Simulation summary

* CoLaGe3 in I4mm: r2SCAN net moment 0.00 μB/atom
* RhCaSi2 in Cmcm: linear response in PBEsol electron-phonon coupling λ 0.79
* In3Li in I4/mmm: r2SCAN density 6.34 g/cm³, energy above competing phases 12 meV/atom, cohesive energy 2.39 eV/atom, states at Fermi level 0.33 per eV per atom
* AlZn3Mg2 in P6_3/mmc: r2SCAN width of the hyperbolic range of photon energy 0.00 eV, chroma C* 2, lightness L* 91, redness a* -1, yellowness b* -1, least plasma energy over polarisations 5.73 eV
* Cs2NaAlCl6 in Fm-3m: r2SCAN+U net moment 0.00 μB/atom
* KBO2 in R-3c: r2SCAN (remark: without LO-TO splitting) top optical phonon 1548 cm-1
* In2Se3 in P31m: r2SCAN net moment 0.00 μB/atom
* lithium niobate-type TiMgO3: PBEsol largest longitudinal piezoelectric stress coefficient 2.93 C/m², largest longitudinal piezoelectric strain coefficient 20.3 pC/N, largest longitudinal piezoelectric voltage coefficient 72.8 mV m/N, largest piezoelectric shear coefficient 40.5 pC/N, hydrostatic piezoelectric coefficient 7.1 pC/N, largest coupling of a longitudinal thickness vibration 14.6 %